DFT results

orthorhombic FrAuO₂ (space group Cmcm) was studied in DD-r²SCANH with spin-orbit coupling, where its computed E_gap equals 4.69 eV. Within r²SCAN+rVV10, Cu4WSe5 (space group I-4) is found to have a formation energy per atom of -0.23 eV per atom. Ag2CdSiSe4 (space group I-42m) was studied in r²SCAN+rVV10, where its magnetization M equals 0.00 μB/atom. Within DFT (r2SCAN), tetragonal KEuTiO₄ (space group P4/nmm) is found to have a magnetization M of 0.86 μB/atom. Within DFT-PBE, M-type lutetium tantalate (space group C2/c) is found to have a computed E_gap of 4.11 eV. Li3ZrN2 (space group P-3m1) was studied in DFT (r2SCAN), where its formation energy per atom equals -0.81 eV per atom. tetragonal Sc₂Au₂Tl (space group P4/mbm) was studied in the RPA on formation and cohesion (on PBEsol's orbitals), where its RPA cohesive energy equals 3.83 eV per atom and its RPA energy of formation ΔE_f equals -0.67 eV per atom. Within r²SCAN+rVV10, orthorhombic Li₂MgBr₄ (space group Cmmm) is found to have a bulk modulus B of 25 GPa. orthorhombic PbOs₂O₆ (space group Pnma) was studied in DFT (r2SCAN), where its computed E_gap equals 0.65 eV. orthorhombic AgMnF₃ (space group Pmn2₁) was studied in r²SCAN+U, where its formation energy per atom equals -2.20 eV per atom. Within DFT (r2SCAN), tetragonal RbNiFeF₇ (space group P4mm) is found to have a cell volume per atom of 14.5 Å³ per atom. Within DFT (r2SCAN), RhOsS3 (space group R32) is found to have a magnetization M of 0.00 μB/atom. Within DFT (r2SCAN), tetragonal KBrF₂ (space group P4/mmm) is found to have a cell volume per atom of 21.2 Å³ per atom. Within hybrid DFT (HSE06), rhombohedral rubidium hexafluoroarsenate (space group R3̄) is found to have a computed E_gap of 8.18 eV. Within a fit to the RPA's screening (on r²SCAN's bands), Cs2KP (space group F-43m) is found to have a reciprocal screening length of 1.12 Å⁻¹. Within DFT (r2SCAN), LiB (space group P6/mmm) is found to have a cell volume per atom of 11.4 Å³ per atom. Tl2NiCoCl6 (space group P4/mmm) was studied in r²SCAN+U, where its largest atom-resolved magnetic moment equals 2.64 μB, its μ_0M equals 0.00 T and its lowest energy among non-FM spin configurations, referenced to FM equals -106 meV per magnetic atom. Within DFT (r2SCAN), orthorhombic CsVO₂F₂ (space group Amm2) is found to have a density of 4.39 g/cc, an energy relative to the most stable decomposition products of 14 meV atom⁻¹ and an atomization energy per atom of 4.98 eV per atom. Within hybrid DFT (HSE06), tetragonal zinc cyanide (space group P4₂nm) is found to have a cell volume per atom of 20.9 Å³ per atom. Within DFT (r2SCAN), orthorhombic WRhB (space group Cmcm) (no spin) is found to have a rigidity modulus of 140 GPa and a Young's modulus of elasticity of 365 GPa. monoclinic Na₃ScIr₂O₉ (space group C2/c) was studied in DFT (r2SCAN), where its magnetization M equals 0.00 μB/atom. triclinic RbRa₂Nb₃O₁₀ (space group P1) was studied in hybrid DFT (HSE06), where its cell volume per atom equals 15.1 Å³ per atom. monoclinic RbCuSiP₂ (space group P2/m) was studied in the learned potential PET-MAD, at its own relaxed structure and not DFT's, where its MLIP-optimized volume equals 29.23 Å³ per atom, its MLIP formation energy of the MLIP-relaxed structure equals -0.239 eV per atom and its energy above hull (E_hull) from relaxation with only a machine learning interatomic potential equals 165 meV atom⁻¹. Within DFT-PBE, B32 LiZn is found to have a magnetization M of 0.00 μB/atom. AgSrVO4 (space group P-3m1) was studied in the learned potential PET-OMATPES, at its own relaxed structure and not DFT's, where its equilibrium volume predicted by a machine-learned interatomic potential equals 14.82 Å³ per atom, its formation energy ΔE_f with structures relaxed and evaluated by a machine-learned interatomic potential equals -2.210 eV per atom and its machine-learned force field energy above the hull of competing phases at MLFF-optimised geometries equals 164 meV atom⁻¹. Within DFT-PBE, TaRe (space group Fd-3m) is found to have a rigidity modulus of 122 GPa and a Young's modulus of elasticity of 319 GPa. tetragonal MnInAs (space group P4/nmm) was studied in DFT (r2SCAN), where its formation energy per atom equals -0.21 eV per atom. Within DD-r²SCANH, tetragonal lithium tetrafluoroborate (space group I4₁/a) is found to have a smallest vertical gap relative to the band gap E_g, both from DD-r2SCANH of 0.26 eV. Within DFT (r2SCAN), Hf2Ni8Be9 (space group R-3m) is found to have a magnetization M of 0.00 μB/atom. orthorhombic Cs₂Al₅F₁₇ (space group Immm) was studied in r²SCAN+rVV10, where its magnetization M equals 0.00 μB/atom. Within r²SCAN+rVV10, monoclinic CsBiSe₂ (space group C2/c) is found to have a cell volume per atom of 40.5 Å³ per atom. tetragonal Cs₅Rb₂Ni₂F₁₁ (space group I4/mmm) was studied in DFT (r2SCAN), where its magnetization M equals 0.00 μB/atom.